Sb2C4O5F12 in C2/c | r2SCAN+D4 | lattice energy 121.4 kJ/mol
monoclinic C14S4F8 in P21/c | r2SCAN+D4 | lattice energy 134.8 kJ/mol
dimorphite (As4S3) in Pnma | r2SCAN+rVV10 | lattice energy 105.6 kJ/mol | lattice energy without the dispersion term 39.3 kJ/mol
orthorhombic C4H6O3N2 in P212121 | r2SCAN+D4 | lattice energy 128.8 kJ/mol